Simulation summary

hydroxylated α-cristobalite SiO2(101) (single silanols, 4.9 OH/nm²), surface O atom (bonded to 2 Si; 1.9 Å below the surface's top heavy atom; one of 12 alike); PBEsol ΔSCF on r²SCAN+rVV10 geometries (remark: its lab check passed, but had no case like this); binding energy E_b of the oxygen 1s level with respect to the vacuum level on a scale anchored to one measured peak 538.03 eV; XPS chemical shift of O 1s from the substrate component 0.09 eV